First-principles data

- tetragonal SrLa$_{2}$Ag intermetallic (P4mm), Ba$_{Sr}$, 1 in 8: PET-OMAD-S (machine-learned potential) (remark: doubtful: it relaxed to a cell whose proportions differ from the given one's by over 8%) substitutional energy 0.14 eV
- Zr5RuCo4 (P4/mmm), (110) surface, 9.0 Å film: r2SCAN magnetic moment 0.22 μB/atom
- hexagonal Nb$_{4}$AlC$_{2}$P (P$\bar{6}$m2), (11$\bar{2}$0) surface plane, 7.9 Å film: r2SCAN+SOC work function φ 3.70 eV
- hexagonal NbSe$_{2}$ (niobium selenide) (P6$_{3}$/mmc), Ge$_{Nb}$ (site 1 of 2), 1 in 12: rVV10 mean density of states in a window of roughly ±0.4 eV centred on E$_{F}$ 0.630 states/eV per atom
- monoclinic ordered Y$_{2}$GaSn$_{1.5}$Ge$_{0.5}$ (Cm): r2SCAN average bond length from Ge to its 9 closest atoms 3.009 Å, average bond length from Sn to its 9 closest atoms 3.074 Å
- rhombohedral Ta$_{3}$W$_{3}$Mo intermetallic (R3m), (11$\bar{2}$0) surface plane, 9.0 Å film: r2SCAN mean density of states in a window of roughly ±0.2 eV centred on E$_{F}$ 0.769 states/eV per atom
- tetragonal Nb$_{2}$MoGa$_{2}$ intermetallic (P4/mbm), (100) surface plane, 10.1 Å film: HISS theoretical VBM–CBM gap 0.00 eV
- orthorhombic LaTaO$_{4}$, Y$_{Ta}$, 1 in 4: mBEEF theoretical max. energy gap near E$_{F}$ 3.778 eV, theoretical occupied-unoccupied gap 3.778 eV
- tetragonal Mg$_{5}$PdAg$_{4}$ intermetallic (P4/mmm), (101) surface plane, 12.7 Å film: r2SCAN average nearest-neighbour interatomic distance 2.775 Å, z$_{max}$ − z$_{min}$ of the slab's atomic positions 11.94 Å, shortest interatomic distance d$_{min}$ 2.621 Å
- rhombohedral CdZn$_{2}$S$_{3}$ (cadmium zinc sulfide) (R3m), V$_{S}$ (q = 0) (next to 1 Cd and 3 Zn), 24-atom cell, from the pure elements: r2SCAN formation enthalpy 3.73 eV
- TiRuCoAl (F-43m), (110) surface, 8.3 Å film: r2SCAN mean density of states in a window of roughly ±0.2 eV centred on E$_{F}$ 0.498 states/eV per atom
- monoclinic ordered Cd$_{0.4}$Hg$_{0.4}$Zn$_{0.2}$S (Cm): r2SCAN directional harmonic mean hole mass ⟨1/m$_{h}$*⟩⁻¹ 0.261 m₀
- orthorhombic ordered Sc$_{7}$Hf$_{0.5}$Ti$_{0.5}$ (Amm2), V$_{Sc}$ (q = 0) (site 1 of 7), 32-atom cell, from the pure elements: optB88-vdW (remark: doubtful: it includes the strain energy of another functional's geometry) formation enthalpy 1.79 eV
- rhombohedral MnFe$_{3}$Ni intermetallic (R3m): HSE12s magnetic moment 2.69 μB/atom
- tetragonal MgLi$_{2}$SiSe$_{4}$ (I$\bar{4}$2m): LDA CBM effective mass 0.23 m₀
- tetragonal U$_{2}$Rh$_{2}$In intermetallic (P4/mbm), (100) surface plane, 11.3 Å film: r2SCAN mean density of states in a window of roughly ±0.2 eV centred on E$_{F}$ 1.155 states/eV per atom, spin polarisation in the vicinity of the Fermi level 50.59 %, largest local spin magnetic moment μ$_{spin}$ 2.571 Bohr magnetons
- Sr3SSe2 (P-3m1), (11-20) surface, 8.7 Å film: r2SCAN valence band maximum below the vacuum level 4.36 eV
- ordered In$_{0.5}$Ga$_{0.5}$Se$_{0.5}$Te$_{0.5}$, Mg$_{In}$ in a sheet, 1 in 9: WC (remark: doubtful) work function φ 5.03 eV
- triclinic AuBi$_{2}$F$_{12}$ (gold bismuth fluoride) (P$\bar{1}$): HISS+SOC theoretical VBM–CBM gap 0.00 eV
- tetragonal BeCN$_{2}$ (I$\bar{4}$m2), (100) surface plane, 11.8 Å film: r2SCAN valence band maximum below the vacuum level 6.32 eV
- LaInZnTe3 (P21/m): r2SCAN average volume per atom 35.9 Å³ per atom
- Ti3VGeSi7 (P2), neutral Ti vacancy (next to 2 Ge, 8 Si and 4 Ti), 36-atom cell: MS-PBEl mean density of states in a window of roughly ±0.4 eV centred on E$_{F}$ 0.399 states/eV per atom
- tetragonal ZrPd$_{2}$Si$_{2}$ (zirconium palladium silicide) (I4/mmm): PBEsol mean density of states in a window of roughly ±0.4 eV centred on E$_{F}$ 0.516 states/eV per atom
- rhombohedral Ga$_{2}$Al$_{2}$N$_{3}$P (R3m), N$_{P}$ (q = 0), 32-atom cell, from the pure elements: PBEsol formation enthalpy -1.37 eV
- MnFe2PdNi2 (P4mm): MACE-MPA-0 (machine-learned potential) ΔH$_{f}$ -0.03 eV/atom
- hexagonal TaW$_{2}$ intermetallic (P6$_{3}$/mmc): EAM (force field) B$_{0}$ 235 GPa
- hexagonal MgZr$_{6}$Sn intermetallic (P$\bar{6}$m2), Sc$_{Zr}$ (site 1 of 2), 1 in 18: r2SCAN lattice constant a 6.334 Å, unit cell dimension c 5.169 Å, average nearest-neighbor distance at the 12-coordinate dopant site 3.173 Å, ΔV$_{atom}$/V$_{atom}$ 0.120 %
- trigonal Ti$_{5}$Ni$_{7}$ intermetallic (P$\bar{3}$m1), Pd$_{Ni}$ (12-fold site), 1 in 21: r2SCAN+rVV10 mean density of states in a window of roughly ±0.4 eV centred on E$_{F}$ 1.163 states/eV per atom
- MgZrPd (P31m), neutral Pd vacancy (9-fold site), 27-atom cell, from the pure elements: r2SCAN formation enthalpy 2.91 eV
- monoclinic YScTa$_{2}$O$_{8}$ (yttrium scandium tantalum oxide) (C2), S$_{O}$ (site 4 of 4), 1 in 16: PBEsol substitutional energy 4.28 eV
- CaCoPdGe2 (I-4m2): r2SCAN+rVV10 mean density of states in a window of roughly ±0.4 eV centred on E$_{F}$ 0.494 states/eV per atom, spin polarisation in the vicinity of the Fermi level -3.68 %, largest local spin magnetic moment μ$_{spin}$ 1.305 Bohr magnetons
- tetragonal Ni$_{2}$Cu intermetallic (I4$_{1}$/amd): r2SCAN+rVV10 (remark: doubtful: it includes the strain energy of another functional's geometry) ΔH$_{f}$ 0.06 eV/atom